{"formula": "actinium aluminum americium oxide AcAl2AmO6", "sg": "P4_2/ncm, #138", "xc": "r2SCAN", "mean Bader basin volume (Al) [Å³]": 3.1, "mean Bader basin volume (Ac) [Å³]": 18.1, "mean Bader basin volume (Am) [Å³]": 16.6, "mean Bader basin volume (O) [Å³]": 11.6}
{"formula": "CrFe5Al6 intermetallic", "sg": "Cmmm, #65", "xc": "r2SCAN", "net magnetic moment [μB per atom]": 0.00}
{"formula": "CuAl2-type Ta2Ni", "sg": "I4/mcm", "xc": "r2SCAN", "interband ε2 (3 eV)": 18, "interband ε2 (5 eV)": 14}
{"formula": "aluminum oxide Al2O3", "sg": "P2_1/c, #14", "xc": "r2SCAN", "hole mass (along b) [m_e]": 2.7, "hole mass (at 2° from a) [m_e]": 2.9, "hole mass (at 2° from the normal to the ab plane) [m_e]": 5.8}
{"formula": "Ca2Os3B5", "sg": "C2", "xc": "r2SCAN", "interband ε2 (3 eV)": 11, "interband ε2 (5 eV)": 9.6}
{"formula": "lead tin fluoride Pb4SnF10", "sg": "R-3m, #166", "xc": "r2SCAN shifted to the HSE06 gap + SOC", "onset of direct absorption at 1 per μm [eV]": 4.35, "theoretical onset above band gap [eV]": 0.17, "onset of direct absorption at 10 per μm [eV]": 5.22, "direct absorption at 589 nm [per μm]": 0.00, "efficiency of an ideal solar cell 0.5 μm thick by direct absorption [%]": 0.0}
{"formula": "europium gold silicide EuAu2Si2", "sg": "I4/mmm, #139", "xc": "r2SCAN", "shear modulus [GPa]": 47.8, "Young's modulus [GPa]": 124, "Poisson ratio": 0.30, "density [g/cm³]": 10.4, "hydrostatic bulk modulus [GPa]": 103, "universal anisotropy index": 0.54}
{"formula": "cesium barium thorium sulfide Cs2BaThS4", "sg": "P2/m, #10", "xc": "HSE06", "theoretical least direct gap [eV]": 3.03, "theoretical band gap with spin-orbit coupling [eV]": 2.99, "theoretical least direct gap with spin-orbit coupling [eV]": 2.99}
{"formula": "VIr2Zn intermetallic", "sg": "P4/mmm, #123", "xc": "r2SCAN", "states at the Fermi level [per eV per atom]": 0.54}
{"formula": "V2Pd3", "sg": "Cmcm", "xc": "r2SCAN", "largest spin moment within a sphere [μB]": 1.58, "best other order less best altermagnet [meV per magnetic atom]": -67}
{"formula": "ordered Hf3In0.5Ga0.5", "sg": "P4/mmm, #123", "xc": "r2SCAN", "unscreened plasma energy of free electrons [eV]": 3.44, "least unscreened plasma energy over polarisations [eV]": 3.30, "lowest plasmon [eV]": 16.89, "plasmonic quality −ε1/ε2 at 633 nm": 0.30, "sunlight absorbed by an opaque piece [%]": 38, "daylight through a 10 nm film [%]": 21}
{"formula": "lanthanum rhodium telluride LaRhTe", "sg": "F-43m, #216", "xc": "r2SCAN+rVV10", "distance to the next valence band [eV]": 0.00}
{"formula": "niobium nickel phosphide NbNi4P16", "sg": "C2/c, #15", "xc": "r2SCAN", "field gradient Vzz (Nb) [×10²¹ V/m²]": -2.31, "field gradient's asymmetry (Nb)": 0.71, "quadrupole coupling size (Nb) [MHz]": 17.9, "highest NQR line (Nb) [MHz]": 2.86}
{"formula": "CrV(PO4)2", "sg": "P1, #1", "xc": "r2SCAN+U", "bulk over shear modulus": 2.54, "longitudinal sound speed [km/s]": 8.45, "transverse sound speed [km/s]": 4.29, "mean sound speed [km/s]": 4.81, "Debye temperature [K]": 631, "minimum lattice thermal conductivity [W/(m K)]": 1.8}
{"formula": "HoMoO4Cl", "sg": "C2/m", "xc": "r2SCAN", "elastic constant (C46) [GPa]": 5.0}
{"formula": "potassium neptunium plutonium oxide K2NpPuO6", "sg": "Fm-3m, #225", "xc": "r2SCAN", "net magnetic moment [μB per atom]": 0.00}